Computed values

* α-cristobalite SiO2(101) with 4.9 single silanols per nm², etch step (*O)3SiF + H2O(g) → (*O)2SiF(OH) + *OH (H2O breaking the Si-O back bond; biaxially strained by -2%), 1.57 nm² cell: HSE06-D3(BJ)//r2SCAN+rVV10 with a ωB97M-V cluster correction (remark: r2SCAN+rVV10 missed its lab check on barriers; a higher saddle may lie on the way) energy barrier from the adsorbed reactants to the transition state 1.88 eV, transition-state energy relative to the separated reactants 1.23 eV, ΔE‡_rev 1.20 eV
* β-Si₃N₄(0001) surface with 6.0 NH₂/nm² and 6.0 NH/nm², reaction N-H* + Mg(EtCp)2 → N-Mg(EtCp)* + EtCpH (first ligand exchange), simulation cell of area 1.50 nm²: RPBE//r2SCAN+rVV10 (remark: r2SCAN+rVV10 missed its lab check on barriers) E_a (from the adsorbed state) 1.48 eV, transition-state energy relative to the separated reactants 2.17 eV, ΔE‡_rev (adsorbed products → TS) 0.75 eV